Computed values

Task: estimate the PBE+D3(BJ) result for Ba2C (space group R-3m).
Answer: mean Fermi velocity 1.635 10⁵ m/s